First-principles data

r²SCAN+U gives rhombohedral V₂Ni₂EuO₈ (R3̄, rhombohedral) an electrons per atom (filled shells, V 3d) of 2.9, a band centre from the valence band top (filled shells, V 3d) of -6.29 eV, an electrons per atom (filled shells, O 2p) of 4.9 and a band centre from the valence band top (filled shells, O 2p) of -5.57 eV.
r2SCAN predicts that SrPdSn (C2/m) has a mean Bader basin volume (Sr) of 20.6 Å³, a mean Bader basin volume (Pd) of 26.4 Å³ and a mean Bader basin volume (Sn) of 33.1 Å³.
r²SCAN+U predicts that trigonal Pu₂SrCs₃Cl₉ (P3̄m1, trigonal) has an other spins edge below the valence band top of 5.18 eV and an other spins edge above the conduction band bottom of 0.15 eV.
r2SCAN predicts that trigonal AlGaPd₄Sc₂ (P3̄m1, trigonal) has a volume of 17.0 Å³ per atom.
r2SCAN predicts that MgFe5Rh6 (Immm) has a site moments (Mg) of -0.05 μB.
r²SCAN+rVV10 gives triclinic C₅H₉N₃S (P1̄, triclinic) an elastic constant (C11) of 28.3 GPa, an elastic constant (C12) of 14.6 GPa, an elastic constant (C13) of 9.6 GPa, an elastic constant (C22) of 36.8 GPa, an elastic constant (C23) of 7.0 GPa and an elastic constant (C33) of 14.8 GPa.
r²SCAN+rVV10 gives monoclinic CaBa₅Te₆ (C2/m, monoclinic) a volume of 41.3 Å³ per atom.
r2SCAN gives Ca2Pt3AuZn4 (P-4m2) a mean Bader basin volume (Ca) of 13.7 Å³, a mean Bader basin volume (Pt) of 26.1 Å³, a mean Bader basin volume (Au) of 22.7 Å³ and a mean Bader basin volume (Zn) of 14.3 Å³.
r2SCAN predicts that orthorhombic Rh₄Zr₃Sc (Pmmm, orthorhombic) has a wavelength (dip in reflectance) of 480 nm and a reflectance (dip in reflectance) of 33 %.
r2SCAN gives NiPdSe (Pnma) a volume of 14.7 Å³ per atom.
r²SCAN+rVV10 gives triclinic C₁₆H₁₈S₂ (P1̄, triclinic) a mean electron mass of 1.90 electron masses.
r²SCAN+rVV10 gives rhombohedral ZrLa₃Rb₃Se₈ (R3̄m, rhombohedral) a mean Bader charge (Rb) of 0.80 e, a mean Bader charge (La) of 1.85 e, a mean Bader charge (Zr) of 2.10 e and a mean Bader charge (Se) of -1.26 e.
r²SCAN+rVV10 gives Rb2CeCl8 (C2/m) a density of 2.78 g/cm³.
r2SCAN gives orthorhombic Na₇H₅O (Cmcm, orthorhombic) a nearest neighbours (Na–O) of 2.25 Å and a nearest neighbours (Na–H) of 2.28 Å.
r²SCAN with spin–orbit coupling predicts that hexagonal Al₁₂PbO₁₉ (P6₃/mmc, hexagonal) has a valence spin splitting of 0.00 meV, a valence spin splitting coefficient α of 0.00 eV Å, a conduction spin splitting of 0.00 meV and a conduction spin splitting coefficient α of 0.00 eV Å.
r2SCAN predicts that monoclinic AuPd₄Cr (C2/m, monoclinic) has a mean Bader basin volume (Cr) of 10.9 Å³, a mean Bader basin volume (Pd) of 15.8 Å³ and a mean Bader basin volume (Au) of 17.5 Å³.
r2SCAN predicts that tetragonal Au₂Pd₆Y (P4₂/mnm, tetragonal) has an energy of formation of -0.46 eV per atom.
r²SCAN+U predicts that tetragonal VK₂FrO₄ (I4̄2m, tetragonal) has a volume of 20.5 Å³ per atom.
r2SCAN predicts that cubic PdBiS (P2₁3, cubic) has an elastic constant (C11) of 145 GPa, an elastic constant (C12) of 64.4 GPa and an elastic constant (C44) of 28.5 GPa.
r²SCAN+rVV10 gives monoclinic Ba₃Br₅Cl (C2/c, monoclinic) a mean electron mass of 0.77 electron masses.
HSE06 gives triclinic TlNaS₂O₇ (P1̄, triclinic) a calculated band gap of 6.31 eV.
r²SCAN+rVV10 shifted to the HSE06 gap gives rhombohedral ZnK₂Rb₂P₂ (R3̄m, rhombohedral) a refractive index at 589 nm (across c) of 2.28 and a refractive index at 589 nm (along c) of 3.00.
r2SCAN predicts that orthorhombic GaCo₂La₂ (Immm, orthorhombic) has a mean Bader charge (La) of 1.15 e, a mean Bader charge (Co) of -0.86 e and a mean Bader charge (Ga) of -0.57 e.
r²SCAN+rVV10 gives rhombohedral MnY₃K₄Te₈ (R3̄m, rhombohedral) a band centre from the Fermi level (filled shells, Te 5s) of -10.25 eV, an electrons per atom (filled shells, Te 5p) of 4.9 and a band centre from the Fermi level (filled shells, Te 5p) of -1.79 eV.
r2SCAN gives ScZr2Ir3 (P4/mmm) a shear modulus of 51.5 GPa, a Young's modulus of 142 GPa, a Poisson ratio of 0.38, a density of 12.7 g/cm³, a hydrostatic bulk modulus of 190 GPa and a universal anisotropy index of 2.2.
r2SCAN gives monoclinic Ga₃Cr₄Sc₂C₃ (C2/c, monoclinic) an electrons per atom (filled shells, Sc 3d) of 1.8, a band centre from the Fermi level (filled shells, Sc 3d) of -2.61 eV, an electrons per atom (filled shells, Cr 3d) of 5.0, a band centre from the Fermi level (filled shells, Cr 3d) of -2.44 eV, an electrons per atom (filled shells, Ga 4s) of 1.0 and a band centre from the Fermi level (filled shells, Ga 4s) of -7.10 eV.
r²SCAN+U predicts that La2CuFeO6 (P21/c) has a quadrupole coupling size (Cu) of 2.20 MHz, a highest NQR line (Cu) of 1.13 MHz, a field gradient Vzz (Fe) of -0.37 ×10²¹ V/m² and a field gradient's asymmetry (Fe) of 0.44.
r2SCAN predicts that Ta4MnNi (I422) has a field gradient Vzz (Ta) of 9.07 ×10²¹ V/m², a field gradient's asymmetry (Ta) of 0.13, a quadrupole coupling size (Ta) of 695 MHz, a highest NQR line (Ta) of 149 MHz, a field gradient Vzz (Mn) of 0.23 ×10²¹ V/m² and a field gradient's asymmetry (Mn) of 0.00.
r2SCAN gives ScZr5N4 (C2/m) an interband ε2 (3 eV) of 10 and an interband ε2 (5 eV) of 5.6.
r2SCAN gives rhombohedral Mn₅VSi₂ (R3̄m, rhombohedral) a bulk modulus of 228 GPa.
r2SCAN gives Er2Ti2O5S2 (I4/mmm) an electrons per atom (filled shells, S 3p) of 4.7 and a band centre from the valence band top (filled shells, S 3p) of -1.83 eV.
r2SCAN predicts that rhombohedral W₃NpCs₂O₁₂ (R3̄m, rhombohedral) has a nearest neighbours (W–O) of 1.89 Å, a nearest neighbours (Np–O) of 2.21 Å and a nearest neighbours (Cs–O) of 3.29 Å.